PET-OMAD-S (machine-learned potential) gives thortveitite-type Sc2Si2O7 a bulk modulus B of 164 GPa.

GGA-PBEsol gives Hf4C2SiSn [P-6m2, no. 187] a bulk modulus B of 161 GPa.

PET-MAD-S 1.6 (machine-learned potential) predicts that MgInF6 [Fm-3m, no. 225] has a bulk modulus B of 73 GPa.

PET-MAD-S 1.6 (machine-learned potential) predicts that TiB3N4 [Pm, no. 6] has a bulk modulus B of 231 GPa.